cubic Sc4O3 (space group No. 221) / DFT-r2SCAN / net moment: 0.00 μB per atom
monoclinic BeSiPON3 (space group No. 11) / DFT-r2SCAN / net moment: 0.00 μB per atom
monoclinic Cd2AsP (space group No. 14) / HSEsol / net moment: 0.00 μB per atom
CdBi2 (space group Pa-3) / r²SCAN+rVV10 / net moment: 0.00 μB per atom
tetragonal NbV2Si (space group No. 131) / DFT-r2SCAN (remark: the magnetic order is undecided) / net moment: 0.00 μB per atom
Be4MoO7 (space group F-43m) / DFT-r2SCAN / net moment: 0.00 μB per atom
monoclinic CsNb3O8 (space group No. 11) / DFT-HSE06 / net moment: 0.00 μB per atom
orthorhombic WPtP (space group No. 62) / DFT-PBEsol / net moment: 0.00 μB per atom
TiFeIrGa (space group F-43m) / DFT-r2SCAN / net moment: 0.00 μB per atom
NH4In8(PH4)I10 (space group P-4) / r²SCAN+rVV10 / net moment: 0.00 μB per atom
cubic Hf3P4 (space group No. 220) / DFT-r2SCAN / net moment: 0.00 μB per atom
cubic AcHO (space group No. 216) / DFT-r2SCAN / net moment: 0.00 μB per atom
orthorhombic K2SnTe3 (space group No. 63) / DFT-r2SCAN / net moment: 0.00 μB per atom
orthorhombic Li3CrF6 / DFT-HSE06 / net moment: 0.00 μB per atom
CsNiTe (space group Pnma) / DFT-r2SCAN (remark: the magnetic order is undecided) / net moment: 0.00 μB per atom
Bi8TiF6 (space group P21/m) / DFT-r2SCAN / net moment: 0.00 μB per atom
hexagonal LiAlC (space group No. 186) / HSE06+D3 / net moment: 0.00 μB per atom
orthorhombic LaYAl2O6 (space group No. 31) / DFT-HSE06 / net moment: 0.00 μB per atom
orthorhombic LaDyTi2O5S2 (space group No. 65) / DFT-r2SCAN (remark: 4f moments left out) / net moment: 0.00 μB per atom
tetragonal Sc2TiN3 (space group No. 139) / DFT-r2SCAN / net moment: 0.00 μB per atom
wurtzite CdS (space group P63mc) / r²SCAN+rVV10 / net moment: 0.00 μB per atom
tetragonal CaInSn2 (space group No. 123) / DFT-r2SCAN / net moment: 0.00 μB per atom
monoclinic Ga2Se5 (space group No. 5) / DFT-HSE06 / net moment: 0.00 μB per atom
cubic Na12Li4In4GeTe12 (space group No. 197) / DFT-HSE06 / net moment: 0.00 μB per atom
orthorhombic ZnGa2GeN4 (space group No. 36) / DFT-r2SCAN / net moment: 0.00 μB per atom
Co3RhSn3Ge3Te6 (space group R-3) / DFT-r2SCAN / net moment: 0.00 μB per atom
orthorhombic SrGe2O5 (space group No. 55) / DFT-r2SCAN / net moment: 0.00 μB per atom
monoclinic GaPON2 (space group No. 12) / DFT-HSE06 / net moment: 0.00 μB per atom
rhombohedral Ir6Bi5S2 (space group No. 166) / DFT-r2SCAN / net moment: 0.00 μB per atom
trigonal Cu4Ge2HI4Br (space group No. 164) / HSE06+D3 / net moment: 0.00 μB per atom
trigonal Tl4Cu6O5 (space group No. 159) / r²SCAN+U / net moment: 0.00 μB per atom
orthorhombic PdBi (space group No. 63) / r²SCAN+rVV10 / net moment: 0.00 μB per atom